Computed values

| Formula | Symmetry | Functional | Result |
|---|---|---|---|
| CoMnSi | Pnma | LDA | formation energy -0.44 eV/atom |
| Hf2Se3S3 | Pm | PBE+D3(BJ) | lattice constant a 5.200 Å; lattice constant b 3.644 Å; lattice constant c 9.106 Å; density 6.694 g/cm³; mean distance to the nearest neighbour 2.449 Å; β of the conventional cell 97.25 ° |